DFT results

At the DFT-r2SCAN level, BrZr in R-3m (r2SCAN structure) (remark: without dispersion, so weakly bound layers or chains may lie too far apart; its Fermi surface is small, so slight doping could change this greatly; it has a gap, or nearly one, in some functional, so may be no metal) shows a specific Sharvin conductance, (0001) plane of 0.00276 ×10¹⁵ S/m², a specific Sharvin conductance, (10-10) plane of 0.0260 ×10¹⁵ S/m², a specific Sharvin conductance, (11-20) plane of 0.0258 ×10¹⁵ S/m² and a specific Sharvin conductance, (10-11) plane of 0.0258 ×10¹⁵ S/m².
According to rev-vdW-DF2//r²SCAN+rVV10, HfCl4 adsorbed on a full inhibitor layer of acetylacetone (enol) (bound by Hacac + OH* → C5H7O2* + H2O; 3.0 per nm²), less one molecule per cell, on hydroxylated monoclinic ZrO2 (-111) surface with a bridging OH density of 4.5 nm⁻² (1.33 nm² cell) (remark: not checked against measurements; the reference layer relaxed to a lower form) has a molecular E_ads, negative for exothermic adsorption of -1.65 eV.
According to PBEsol + non-self-consistent spin-orbit coupling on rescaled r²SCAN geometries, a freestanding 1.36 nm thick membrane with (110) surface orientation, made of MoSi2 in I4/mmm (6 atomic layers, 300 K, current along [1-10]) (remark: not checked against measurements) has a ballistic electrical conductance per unit transverse length of 5.88 G₀/nm, an area-normalized ballistic conductance of 0.336 ×10¹⁵ S/m², a per-area ballistic conductance ratio (G/A)/(G/A)_bulk of 2.78 and a σ/σ_bulk (same constant τ) of 1.75.
At the r²SCAN+rVV10 level, Zr(NMe2)4 adsorbed on fluorinated β-Ga2O3(010), with 2.9 terminal F and 8.7 bridging F per nm² (coverage 0.73 per nm², intact) (remark: not checked against measurements; the surface is metastable, as it has a lower form; a bond of the surface opens) shows an Ead (negative values indicate attraction to the surface) of -4.13 eV.
According to ωB97M-V//ωB97X-D3(BJ), the gas-phase dissociation MnMe(CO)3 → Mn(CO)3 + CH3 (remark: not checked against measurements; the double hybrid and the other functionals disagree; a ground state's spin is unsure) has an energy required to break the bond at T = 0 K of 2.13 eV.
At the DD-r²SCAN level, a defect pair of the oxygen vacancy and a carbon-on-silicon substitution in low quartz (O2Si) (in its lowest form at each charge) (remark: depends on the cell's size; not checked against measurements) shows a lowest principal value of the force dipole tensor at defect charge q = -2, Fermi level at the top of the valence band (positive when it dilates the crystal) of -16.8 eV, a middle of the three eigenvalues of the elastic dipole P, charge state q = -2, Fermi level pinned at the VBM, P > 0 for expansion of -2.5 eV and a most positive principal value of the elastic dipole tensor for charge state -2, Fermi level pinned at the VBM (positive for an expansive defect) of 12.4 eV.
At the transition-state theory on rev-vdW-DF2//r²SCAN+rVV10 level, the reaction [C4H9S]* + MoO2Cl2 → Cl* + [C4H9S]MoO2Cl at a full inhibitor layer of butanethiol (bound by BuSH → C4H9S* + H*; 0.8 per nm²) on bare noncrystalline HfO2 (1.19 nm² cell, gas at 10 Pa) (remark: not checked against measurements; an unconfirmed saddle; in the adsorbed product the ligand only bridges to the surface; one patch of a glass that a learned potential made; with estimated vibrations) shows a log10(net TOF / s⁻¹) at 250 °C, without competing reactions of 1.2, a log10(net TOF / s⁻¹) at 400 °C, without competing reactions of 3.6 and a log10(net TOF / s⁻¹) at 550 °C, without competing reactions of 3.3.
At the r²SCAN+rVV10//rev-vdW-DF2 level, the reaction Al(hfac)(CH3)* → Al(CH3)* + hfac* on Rh(111) (hfac: hexafluoroacetylacetonate) (remark: the same calculation in rev-vdW-DF2 missed its lab check; the slab's lower magnetic state isn't used) shows an activation energy from the adsorbed reactant of 1.37 eV.
At the PBE0-D3(BJ)/SMD//B3LYP-D4 level, the aqueous cleavage of the Si-O bond of Si(OSi(OH)3)F2-OSi(OH)3 (a cluster model of SiO2) by HF (3 further explicit waters, etchant at 1 mol/L, associative path) (remark: this method missed its lab check; in ωB97M-V/SMD it lies below a neighboring minimum, so is no barrier from that side) shows a relative Gibbs energy of TS2 (hydrogen transfer, 25 °C, separated reactants as zero) of 22.5 kJ mol⁻¹.
At the ωB97M(2)//PBE0-D3(BJ) level, the gas-phase reaction Si(OMe)4 + HF → SiF(OMe)3 + MeOH (remark: not checked against measurements) shows an enthalpy of reaction at 298 K of -34.9 kJ mol⁻¹.
At the harmonic transition-state theory on r²SCAN+rVV10//rev-vdW-DF2 level, the reaction SiN* → N* + Si* on Si-terminated tetragonal WSi2(112) (remark: the same calculation in rev-vdW-DF2 missed its lab check on barriers; the surface itself rearranges; the saddle has no imaginary mode on a rigid slab) shows a base-10 logarithm of the forward reaction rate constant in s⁻¹ at 200 °C of 7.1, a base-10 logarithm of the forward reaction rate constant in s⁻¹ at 300 °C of 8.2 and a base-10 logarithm of the forward reaction rate constant in s⁻¹ at 400 °C of 8.9.
According to rev-vdW-DF2//r²SCAN+rVV10, the etch step (*N)SiF3 + PF5(g) → *N(PF4) + SiF4(g) (PF5 breaking the last Si-N back bond; once the site has reacted with 2 HF; the site also has a dative bond) on β-Si3N4(0001) passivated by 6.0 NH2 and 6.0 NH per nm² (1.50 nm² cell) (remark: not checked against measurements; other bonds change too; the reference surface relaxed to a lower form) has an E_rxn, isolated reactants to isolated products of -0.10 eV.
According to HISS, amorphous indium gallium oxide (In:Ga = 1:5 in atomic ratio) with interstitial fluorine (Fermi level at the conduction band minimum, against ½F2) (remark: a learned potential made the glass; not checked against measurements) has a root-mean-square deviation of the formation energy from its site average, charge -1 of 0.24 eV.
At the a collision-limit estimate on r²SCAN-D4//PBE0-D3(BJ) level, the gas-phase reaction Mn(iPr-fmd)2 → Mn(iPr-fmd) + iPr-fmd (iPr-fmd: N,N'-diisopropylformamidinato) (remark: not checked against measurements) shows a log10 of an upper bound on the high-pressure rate constant in s⁻¹ at 200 °C of -20.3, a log10 of an upper bound on the high-pressure rate constant in s⁻¹ at 300 °C of -13.1 and a log10 of an upper bound on the high-pressure rate constant in s⁻¹ at 400 °C of -8.0.
At the transition-state theory on HSE06-D3(BJ)//r²SCAN+rVV10 with a ωB97M-V cluster correction level, the reaction Si-H* + Hf(NEtMe)4 → Si-Hf(NEtMe)3* + HNEtMe (ligand exchange on a hydrogen-ended surface) on Si(111), with one H on each top Si atom (1.15 nm² cell) (remark: not checked against measurements; crowded by its periodic images; the products lie above the transition state) shows a log10 of the rate coefficient in s⁻¹ for crossing the barrier out of the adsorbed state at 100 °C of 1.9, a log10 of the rate coefficient in s⁻¹ for crossing the barrier out of the adsorbed state at 200 °C of 4.2, a log10 of the rate coefficient in s⁻¹ for crossing the barrier out of the adsorbed state at 300 °C of 5.7 and a log10 of the rate coefficient in s⁻¹ for crossing the barrier out of the adsorbed state at 400 °C of 6.8.
At the ωB97M-V/C-PCM//B3LYP-D4 level, Si–Si bond scission by OH⁻ in water for the silicon model cluster SiH2(OH)–SiH2SiH3 (3 further explicit waters, etchant at 1 mol/L, associative path) (remark: this method missed its lab check; in ωB97M-V/SMD it lies below a neighboring minimum, so is no barrier from that side) shows a relative Gibbs energy of TS2 (Si-Si cleavage, 25 °C, separated reactants = 0) of 3.6 kJ mol⁻¹.
At the ωB97X-D3(BJ) level, the transition state (TS) of HfCl4(g) + Si(OCH3)(OSiH3)3(g) → Hf(CH3O)Cl3(g) + SiCl(OSiH3)3(g) (singlet path; second reactant: a molecular model of a methoxy group; surface modeled: silica) (remark: another of the model's groups binds in the highest saddle, which may lie too low) shows an abs(ν_imag) of 92 cm⁻¹, an internuclear distance R(Hf–O) of the additional bond between the two reactant fragments of 2.27 Å, a Mayer bond order of the extra hafnium–oxygen bond connecting the two reactant fragments of 0.35 and a q_Hirshfeld (first reactant fragment) of -0.10 e.
At the RPBE ΔSCF on r²SCAN+rVV10 geometries level, a C atom (bonded to O and Mo, and to 2 Ru of the surface) of intact adsorbed Mo(CO)6 on bare (110) face of RuAl (coverage 1.00 per nm²) (remark: not checked against measurements; at best metastable, as a reacted form is lower) shows a chemical shift ΔEb of the C 1s photoelectron line after adding the work function of the surface without adsorbates, taking C attached to O and Mo in gas-phase Mo hexacarbonyl as zero of -3.06 eV.
According to CCSD(T)//ωB97X-D3(BJ), the gas-phase dissociative ionization e⁻ + HfMeF → HfF⁺ + CH3 + 2 e⁻ (remark: not checked against measurements; the spin-orbit correction may lower a closed shell slightly too much) has a reaction threshold energy from thermochemistry at 0 K of 10.15 eV.
At the RPBE//rev-vdW-DF2 level, the reaction SiI3* → SiI2* + I* on Si-terminated ZrSi2(021) (axes c < a < b) (remark: no saddle, as the path falls straight to the products; the top lies below the separated reactants or products) shows an energy barrier of the proposed pathway from the adsorbed reactant of -0.04 eV.
At the HISS level, the N_O defect in a-In-Ga-Zn-O with a cation ratio of In:Ga:Zn = 2:2:1 (at an O site originally bonded to Ga at 1.83 Å, Zn at 1.99 Å, In at 2.18 Å, Fermi level at the conduction band minimum, against ½N2 and ½O2) (remark: a learned potential made the glass; not checked against measurements, and a related check on crystals missed; a single hole may be bound too weakly; one site in one model) shows a formation energy of the defect in the 0 charge state of 4.89 eV.
According to DFT-r2SCAN, an In atom (with a share of the trapped electrons; neighbours O at 2.20, 2.21 and 2.23 Å; H at 2.44 Å; nearest metal In at 2.96 Å; 1.91 Å from the defect) at an O vacancy holding one H (charge -1; as H on metal; the missing O was bonded to 4 In; nearest metals In at 1.9 Å, In at 2.2 Å, In at 2.3 Å, In at 2.7 Å and Zn at 2.9 Å) in amorphous In-Zn oxide (In:Zn = 1:2) (remark: a learned potential made the glass; it may ionize in a larger cell; metals trap two of the electrons, and in HSE06 such forms are almost never as stable as charge +1) has a sphere-projected s population difference for the same atom (defective minus defect-free) of 0.22.
At the r²SCAN + T-matrix and Boltzmann transport level, an yttrium-on-gallium substitution in AsGa (neutral, 1e20 defects/cm³) (remark: this method missed its lab check) shows a κL (300 K, defect mass perturbation only) of 41.0 W m⁻¹ K⁻¹ and a κL (300 K, defect IFC perturbation only) of 21.7 W m⁻¹ K⁻¹.
At the RPBE level, Mo on Ni's site next to a vacancy of Ni in MnP-type NiSi in Pnma (in the lowest form on its migration path) (remark: a rival form or path lies close; not checked against measurements) shows a relaxation volume of 1.8 Å^3.